First-principles data

Crystal; Symmetry; System; Theory; Result
SrRh2As2; P21/c; (110) surface, 7.8 Å film; hybrid DFT (HSE06); mean density of states in a window of roughly ±0.4 eV centred on EF 0.201 states/eV per atom
ordered ScAs0.375P0.125Sb0.5; I4/mmm; -; DFT (r2SCAN); E_f -1.31 eV atom⁻¹
scandium zirconium silicide (ScZrSi); P4/nmm; neutral antisite scandium on the zirconium sublattice, 24-site supercell; DFT-PBEsol; mean density of states in a window of roughly ±0.4 eV centred on EF 0.808 states/eV per atom
Zr5P2Se4; C2/m; neutral vacancy on the zirconium sublattice (site 2 of 3), 33-site supercell; rVV10; mean density of states in a window of roughly ±0.4 eV centred on EF 0.416 states/eV per atom